DFT results

crystal  symmetry  case  method  remark  result
non-crystalline InGaZnO4 formed by cooling at 270 kelvin per picosecond  -  O atom (of a hydroxyl; neighbours In at 2.18 Å (which has 6 O), In at 2.23 Å (6 O); H at 0.992 Å; 0.99 Å from the defect) at interstitial H (charge -1; as a hydroxyl; nearest metals Zn at 2.6 Å, In at 2.6 Å, In at 2.7 Å, Ga at 3.0 Å and In at 3.4 Å)  r2SCAN meta-GGA  not checked against measurements; a learned potential made the glass; metals trap two of the electrons, and in HSE06 such forms are almost never as stable as charge +1; without the cell's charged background, about 0.2 eV higher per unit of positive charge; with the core hole its sign may differ  initial-state contribution to the O 1s binding energy shift from the average over O atoms in the defect-free film -0.18 eV; O 1s binding energy shift without final-state effects, relative to the same atom in the absence of the defect 0.10 eV
the Σ31 (51-60)[0001] symmetric tilt grain boundary in hcp Ru  -  -  DFT (PBEsol)  the same calculation in r2SCAN missed its lab check; a lower structure may exist  grain boundary energy 2.091 J/m^2
amorphous multicomponent oxide with In, Ga and Zn cations in a mole ratio of 4:2:3  -  O atom (bonded to 2 In, 1 Ga and 1 Zn; 2.82 Å from the defect) at an O vacancy (charge 0; the missing O was bonded to 1 In, 1 Ga and 1 Zn; nearest metals Ga at 1.5 Å, In at 1.7 Å, Zn at 2.3 Å, In at 3.2 Å and Zn at 3.4 Å)  LAK on r²SCAN geometries  such values missed their lab check; a learned potential made the glass  ¹⁷O quadrupolar coupling constant C_Q 2.04 MHz
monoclinic HfO2  P21/c  As on Hf's site, net spin 1 μB at charge -2 and 0 μB at charge -3  r²SCAN + one-dimensional multiphonon theory with HSE06 coupling  one charge is never the lowest (negative U); the same atoms are lower as another defect; such values missed their lab check badly, and real capture can be far faster  electron trapping cross-section at 300 K, direct multiphonon mechanism, trap charge -2 before capture 1.3e-20 cm²
α-quartz SiO2(0001) with 9.7 F per nm²  -  -  r²SCAN on r²SCAN+rVV10 geometries  -  out-of-plane electronic dielectric constant at the center of a thin slab 2.4
O_N substitution in the TiN(001)/amorphous Ta2O5/TiN(001) sandwich containing 5.2 extra O per nm²  -  in the electrode's outer plane at interface 1, at a site bonded to 5 Ti, 8.6×10¹³ per cm²  LAK  one site in one model  Q_Bader(O) -1.38 e
W_Al in NiAl(110) (Al/Ni-terminated, site depth 2.1 Å)  -  -  RPBE on rescaled rev-vdW-DF2 geometries  the same calculation in rev-vdW-DF2 missed its lab check on pure metals  E_sub (W replacing Al, solid W and Al as references) 1.92 eV; segregation energy relative to the equivalent site 4.2 Å below the surface (negative if this site is favored) -0.39 eV
gas-phase reaction Al(CH3)3 + Si(OH)(OSiH3)3 → Al(CH3)2(OH) + Si(CH3)(OSiH3)3  -  second reactant: a molecular model of a lone silanol; surface modeled: silica  ωB97X-D3(BJ)  -  d(Al–O) of the new bond in the first product 1.71 Å; MBO(Al–O) for the new bond in the first product 1.19; q_Al (Hirshfeld, product 1) 0.62 e; length of the new silicon–carbon bond in the second reaction product 1.84 Å; Si–C Mayer bond order in the second product (new bond) 1.22; Hirshfeld atomic charge of silicon at the reaction centre in the second product 0.57 e
SiHN(CH3)2* decomposition to N(CH3)2* + SiH* on an Si-terminated IrSi(011) slab with axes labelled so that b < a < c  -  -  RPBE//rev-vdW-DF2  not checked against measurements  energy change of the surface reaction, each species adsorbed on its own 0.34 eV
otherwise H-covered Si(001)-2×1, strained by −1.5% in its plane  -  reaction Cl* + H* → HCl(g) (recombinative desorption; both atoms leave one Si atom) with both atoms from the first of two neighbouring top atoms that aren't dimerised (SiH-Cl and SiH-H), 2.29 nm² cell  HSE06-D3(BJ)//r²SCAN+rVV10  r2SCAN+rVV10 missed its lab check on barriers  energy barrier 2.65 eV; reverse barrier height with respect to the products in their adsorbed state 0.57 eV
single Mn adatom on a free-standing pristine hexagonal SiO2 bilayer  -  -  HSE06+rVV10 on r²SCAN+rVV10 geometries  the same calculation in r2SCAN+rVV10 missed its lab check  E_bind at the most favourable binding site, free-atom reference, positive when bound 0.14 eV; relative energy of the permeation transition state (reference: isolated atom) 1.05 eV
one Hf atom on free-standing monolayer 1H-MoSe2 with one Se vacancy in the upper face  -  where it lands from above  r²SCAN+rVV10  -  Bader charge of Hf 1.27 e; Hirshfeld magnetic moment of Hf 0.00 μ_B; total magnetic moment 0 μ_B; distance of closest approach between Hf and Mo atoms 2.69 Å
a-Si3N4 surface bearing 4.3 NH2 groups and 4.3 NH groups per nm²  -  reaction Ru(tmm)(CO)3 → Ru(tmm)(CO)2* + CO (Ru(tmm)(CO)3 = tricarbonyl(trimethylenemethane)ruthenium) at a full inhibitor layer of butylamine (bound by BuNH2 → C4H11N*; 1.7 per nm²), less one molecule per cell,, 1.16 nm² cell  HSE06-D3(BJ)//r²SCAN+rVV10  not checked against measurements; a lower path may exist; an unconfirmed saddle; its edge-sharing tetrahedra may be unusually reactive; one patch of a glass that a learned potential made; other bonds change too; the slab has a lower form; the top may be a constrained point on the way into the layer  ΔE‡ relative to the separated reactants 0.83 eV; activation energy E_a referenced to the adsorbed state 1.64 eV; inhibitor-induced shift in transition-state energy (inhibited minus uninhibited surface, each at its best site) -0.01 eV
Mo(N(CH3)2)4 adsorbed on Mo(110) precovered with 4.6 NH per nm²  -  1.75 nm² cell  r²SCAN+rVV10//rev-vdW-DF2  the same calculation in rev-vdW-DF2 missed its lab check on clean surfaces; an adsorbed state may be short-lived  change in adsorption energy relative to the clean surface (positive = weaker binding) 1.24 eV
InGaZnO4 (R3m) doped with aluminum to 7.7×10²⁰ atoms/cm³ (6.25% of the zinc sites)  -  crystal with Ga and Zn in separate layers, periodic array of neutral dopants, at the undoped r2SCAN lattice, no spin-orbit coupling  TASK on r²SCAN geometries  not checked against measurements  Ω_cell × rms electron–dopant matrix element M_kk′ for k and k′ 0.60 Å⁻¹ apart at 1.09 eV from the band edge 3 eV Å³
amorphous Ga-Zn oxide (Ga:Zn = 5:1)  -  Ga atom (neighbours O at 1.85, 1.87, 1.93 and 1.96 Å; nearest metal Ga at 2.85 Å; 2.28 Å from the defect) at an O vacancy holding one H (charge 0; as H on metal; the missing O was bonded to 3 Ga; nearest metals Ga at 1.7 Å, Ga at 2.2 Å, Ga at 2.3 Å, Zn at 3.2 Å and Ga at 3.5 Å)  HSE06 on r²SCAN geometries  a learned potential made the glass; this form is never the stable one in HSE06  s-orbital spin population in the atom's PAW sphere 0.015 electrons; p-orbital spin population in the atom's PAW sphere 0.024 electrons; l = 2 spin population in the atom's PAW augmentation sphere 0.013 electrons
the gas-phase dissociative electron attachment e⁻ + CH2FCF2 → C2HF3 + H⁻  -  parent molecule: 1,1,2-trifluoroethyl radical  PBE0-D3(BJ)//ωB97X-D3(BJ)  not checked against measurements  thermochemical threshold E_th(0 K) 1.29 eV
unimolecular gas-phase decomposition of Sn(OH)3 to Sn(OH)2 + OH  -  -  B2GP-PLYP-D3(BJ)//ωB97X-D3(BJ)  not checked against measurements  BDE at 0 K 1.70 eV
third saddle point along the reaction path for Si–O bond rupture by H3PO4 in water-solvated Si(OSiH3)2F-OSiH3 (cluster model for SiO2)  -  3 further explicit waters, etchant at 1 mol/L, associative path; at this point: Si-O breaks  B3LYP-D4/C-PCM  -  Si-O bond distance (bond to the leaving group) 2.245 Å; magnitude of the unstable-mode frequency 105 cm-1
gaseous cod⁺  -  doublet, cation of: 1,5-cyclooctadiene  ωB97X-D3(BJ)  -  lowest Hirshfeld group spin population ρ_s(CH2) 0.01; max Hirshfeld ρ_spin on one CH2 group 0.03
a-In-Ga-O (cation ratio In:Ga = 1:5)  -  O atom (bonded to 3 Ga at 1.88 to 2.04 Å), defect-free, quenched sample 2  LAK on r²SCAN geometries  such values missed their lab check; a learned potential made the glass  ¹⁷O quadrupolar coupling constant C_Q 3.56 MHz
CH3CCHC(CH2)O* → CH3CCHCCH2* + O* on the Al-terminated θ-CuAl2(001) surface  -  -  optB88-vdW//rev-vdW-DF2  the same calculation in rev-vdW-DF2 missed its lab check  activation barrier relative to the adsorbed reactant 0.83 eV
an isolated pair of neutral Ga and Bi atoms  -  lowest electronic state found, head-on collision, by centre-of-mass energy  scalar-relativistic ωB97M-V  not checked against measurements  minimum internuclear distance at a collision energy of 300 eV 0.932 Å; minimum internuclear distance at a collision energy of 1000 eV 0.690 Å; minimum internuclear distance at a collision energy of 3000 eV 0.506 Å
fragmentation of surface-bound MoO(NH)(OH)Cl2 into surface-bound MoO(NH)Cl2 and OH on the (001) face of beta-Mo2N terminated by molybdenum and nitrogen  -  -  optB88-vdW//rev-vdW-DF2  the same calculation in rev-vdW-DF2 missed its lab check  activation barrier relative to the adsorbed reactant 0.59 eV